{"compound": "C24H24CuN6O14S2", "space_group": "P-1, No. 2", "method": "r2SCAN+rVV10", "electrons per atom (filled shells, C 2p)": 2.4, "band centre from the valence band top (filled shells, C 2p) [eV]": -5.63, "electrons per atom (filled shells, O 2p)": 4.6, "band centre from the valence band top (filled shells, O 2p) [eV]": -4.36, "electrons per atom (filled shells, S 3p)": 3.9, "band centre from the valence band top (filled shells, S 3p) [eV]": -3.89}
{"compound": "GeAs2Te4", "space_group": "Pnma, No. 62", "method": "r2SCAN+rVV10", "nearest neighbours (As–Te) [Å]": 2.64, "nearest neighbours (Ge–Te) [Å]": 2.72}
{"compound": "CrRb2F6", "space_group": "Fm-3m, No. 225", "method": "r2SCAN+U", "magnetisation [T]": 0.15}
{"compound": "La2AgInSe5", "space_group": "Cmc21", "method": "r2SCAN+rVV10 shifted to the HSE06 gap", "calculated onset above band gap [eV]": 0.33, "onset of direct absorption at 10 per μm [eV]": 2.53, "direct absorption at 589 nm [per μm]": 3.2, "efficiency of an ideal solar cell 0.5 μm thick by direct absorption [%]": 21.6}